{"compound": "YGaF6", "space_group": "Fm-3m", "method": "r²SCAN", "first-neighbor distance r(Ga–F) [Å]": 1.89, "first-neighbor distance r(Y–F) [Å]": 2.17}
{"compound": "Zn2Ni11O13", "space_group": "Immm", "method": "r2SCAN+U", "first-neighbor distance r(Ni–O) [Å]": 2.09, "first-neighbor distance r(Zn–O) [Å]": 2.10}
{"compound": "shandite-type Ni3In2Se2", "method": "r²SCAN", "first-neighbor distance r(Ni–Se) [Å]": 2.27, "first-neighbor distance r(Ni–In) [Å]": 2.71}
{"compound": "TlCr5S8", "space_group": "C2/m", "method": "r²SCAN", "first-neighbor distance r(Cr–S) [Å]": 2.35, "first-neighbor distance r(Tl–S) [Å]": 3.34}
{"compound": "Cu2MgSn3S8", "space_group": "R-3m", "method": "r²SCAN", "first-neighbor distance r(Cu–S) [Å]": 2.28, "first-neighbor distance r(Mg–S) [Å]": 2.56, "first-neighbor distance r(Sn–S) [Å]": 2.56}
{"compound": "Ge3As2Te6", "space_group": "R3m", "method": "r2SCAN+rVV10", "first-neighbor distance r(Ge–Te) [Å]": 2.77, "first-neighbor distance r(As–Te) [Å]": 2.84}
{"compound": "ordered Ba0.5Ca0.5Al2O4", "space_group": "Imm2", "method": "r²SCAN", "first-neighbor distance r(Al–O) [Å]": 1.75, "first-neighbor distance r(Ca–O) [Å]": 2.39, "first-neighbor distance r(Ba–O) [Å]": 2.76}
{"compound": "GaCr3VTe8", "space_group": "R3m", "method": "r2SCAN+rVV10", "first-neighbor distance r(Ga–Te) [Å]": 2.62, "first-neighbor distance r(V–Te) [Å]": 2.67, "first-neighbor distance r(Cr–Te) [Å]": 2.69}
{"compound": "Ca2In2O5", "space_group": "Ima2", "method": "r²SCAN", "first-neighbor distance r(In–O) [Å]": 2.03, "first-neighbor distance r(Ca–O) [Å]": 2.29}
{"compound": "LiPdAlF6", "space_group": "P-31c", "method": "r²SCAN", "first-neighbor distance r(Al–F) [Å]": 1.81, "first-neighbor distance r(Li–F) [Å]": 1.98, "first-neighbor distance r(Pd–F) [Å]": 2.19}
{"compound": "Ba3YB9O18", "space_group": "P63/m", "method": "r²SCAN", "first-neighbor distance r(B–O) [Å]": 1.32, "first-neighbor distance r(Y–O) [Å]": 2.27, "first-neighbor distance r(Ba–O) [Å]": 2.72}
{"compound": "BaYb2NiO5", "space_group": "Immm", "method": "r2SCAN+U", "first-neighbor distance r(Ni–O) [Å]": 1.87, "first-neighbor distance r(Yb–O) [Å]": 2.21, "first-neighbor distance r(Ba–O) [Å]": 2.84}
{"compound": "MgCdZn2O4", "space_group": "I-42m", "method": "r²SCAN", "first-neighbor distance r(Mg–O) [Å]": 1.96, "first-neighbor distance r(Zn–O) [Å]": 1.99, "first-neighbor distance r(Cd–O) [Å]": 2.18}
{"compound": "BiCuF6", "space_group": "R-3", "method": "r²SCAN", "first-neighbor distance r(Cu–F) [Å]": 1.89, "first-neighbor distance r(Bi–F) [Å]": 2.25}
{"compound": "Gd3AuO6", "space_group": "P-1", "method": "r²SCAN", "first-neighbor distance r(Au–O) [Å]": 2.00, "first-neighbor distance r(Gd–O) [Å]": 2.24}
{"compound": "La2CuCoO6", "space_group": "R-3", "method": "r2SCAN+U", "first-neighbor distance r(Co–O) [Å]": 1.96, "first-neighbor distance r(Cu–O) [Å]": 1.97, "first-neighbor distance r(La–O) [Å]": 2.44}
{"compound": "CaMgSi2O6", "space_group": "C2/c", "method": "r²SCAN", "first-neighbor distance r(Si–O) [Å]": 1.60, "first-neighbor distance r(Mg–O) [Å]": 1.94, "first-neighbor distance r(Ca–O) [Å]": 2.27}
{"compound": "Sr4Mn3O8Cl2", "space_group": "I4/mmm", "method": "r2SCAN+U+rVV10", "first-neighbor distance r(Mn–O) [Å]": 1.91, "first-neighbor distance r(Sr–O) [Å]": 2.52, "first-neighbor distance r(Sr–Cl) [Å]": 2.96}
{"compound": "CeYbS3", "space_group": "Cmcm", "method": "r²SCAN", "first-neighbor distance r(Yb–S) [Å]": 2.64, "first-neighbor distance r(Ce–S) [Å]": 2.76}
{"compound": "Bi2S3", "space_group": "R-3m", "method": "r2SCAN+rVV10", "first-neighbor distance r(Bi–S) [Å]": 2.73}
{"compound": "BeCdSn2P4", "space_group": "I-4", "method": "r²SCAN", "first-neighbor distance r(Be–P) [Å]": 2.22, "first-neighbor distance r(Sn–P) [Å]": 2.51, "first-neighbor distance r(Cd–P) [Å]": 2.54}
{"compound": "Na2W4O13", "space_group": "C2/m", "method": "r²SCAN", "first-neighbor distance r(W–O) [Å]": 1.73, "first-neighbor distance r(Na–O) [Å]": 2.33}
{"compound": "NH4NaPO3F·H2O", "space_group": "Pc", "method": "r2SCAN+rVV10", "first-neighbor distance r(O–H) [Å]": 0.97, "first-neighbor distance r(N–H) [Å]": 1.03, "first-neighbor distance r(P–O) [Å]": 1.51, "first-neighbor distance r(P–F) [Å]": 1.61, "first-neighbor distance r(Na–O) [Å]": 2.27}
{"compound": "CaHfO3", "space_group": "Imma", "method": "r²SCAN", "first-neighbor distance r(Hf–O) [Å]": 2.07, "first-neighbor distance r(Ca–O) [Å]": 2.32}
{"compound": "Ca2Ni9O13", "space_group": "C2/m", "method": "r2SCAN+U", "first-neighbor distance r(Ni–O) [Å]": 1.88, "first-neighbor distance r(Ca–O) [Å]": 2.25}
{"compound": "Th3P4-type La3S4", "method": "r²SCAN", "first-neighbor distance r(La–S) [Å]": 2.95}
{"compound": "Cd4ZnO5", "space_group": "R3m", "method": "r²SCAN", "first-neighbor distance r(Zn–O) [Å]": 1.94, "first-neighbor distance r(Cd–O) [Å]": 2.18}
{"compound": "Ca5V3O13", "space_group": "P63/m", "method": "r²SCAN", "first-neighbor distance r(V–O) [Å]": 1.70, "first-neighbor distance r(Ca–O) [Å]": 2.32}
{"compound": "Y3CuSiSe7", "space_group": "P63", "method": "r²SCAN", "first-neighbor distance r(Si–Se) [Å]": 2.25, "first-neighbor distance r(Cu–Se) [Å]": 2.34, "first-neighbor distance r(Y–Se) [Å]": 2.87}
{"compound": "Tm2Ti2O7", "space_group": "Fd-3m", "method": "r²SCAN", "first-neighbor distance r(Ti–O) [Å]": 1.95, "first-neighbor distance r(Tm–O) [Å]": 2.16}
{"compound": "ordered Hf0.75Zr0.25S2", "space_group": "R-3m", "method": "r2SCAN+rVV10", "first-neighbor distance r(Hf–S) [Å]": 2.54, "first-neighbor distance r(Zr–S) [Å]": 2.56}
{"compound": "CdZn2Se3", "space_group": "Cc", "method": "r2SCAN+rVV10", "first-neighbor distance r(Zn–Se) [Å]": 2.43, "first-neighbor distance r(Cd–Se) [Å]": 2.62}